β-trisilicon tetranitride, O atom occupying a N lattice site, charge -2, spin 1/2, on the N site with 3 Si at a mean 1.74 Å, about C1 symmetry, nucleus: Si with 4 N at 1.71 to 1.74 Å, 5.1 Å from the atom with the most spin; DFT-HSE06 (remark: this charge is never the stable one; the isotropic part lacks core polarization); ²⁹Si HFC Axx (principal value of smallest magnitude): -27.7 MHz; ²⁹Si hyperfine parameter A2 (principal values ordered by magnitude): -27.9 MHz; ²⁹Si A-tensor eigenvalue of greatest magnitude: -32.4 MHz